| crystal | symmetry | system | theory | remark | result |
|---|---|---|---|---|---|
| diffusion of the interstitial Cu along the Σ9 (221)[1-10] symmetric tilt grain boundary in rock-salt TiN | - | - | GGA-PBEsol | not checked against measurements | energy barrier to migration along [1-10] 1.76 eV |
| gaseous Fe(CO)3(N2) | - | name: tricarbonyl(dinitrogen)iron | binary-encounter-Bethe (BEB) theory on G0W0 levels//ωB97X-D3(BJ) | not checked against measurements | maximum of the total ionization cross section σ_ion(E) for electron collisions 16.4 Å²; position of the maximum in the electron ionisation cross-section 98 eV |
| β-Si3N4 | P63/m | vanadium (V, which isn't a vacancy) on Si's site, charge 0, spin 1/2, about Cs symmetry, nucleus: Si with 4 N at 1.71 to 1.74 Å, 3.01 Å from the atom with the most spin | PBEsol on HSE06 geometries | - | spin density integrated over the atom's Voronoi cell 0.007 electrons |
| V at the coincidence interface between Ru(0001) and β-Si3N4(0001) | - | area per solute 1.58 nm², supercell with 25:3 surface cells, rotation angle 30°, in-plane strains in Si3N4 of 2.6% and 2.6% | r²SCAN | not checked against measurements; an idealized interface, with no sites tried inside the Si3N4 | lowest segregation energy, referenced to a substitutional site in bulk Ru (negative values favour segregation) -0.62 eV |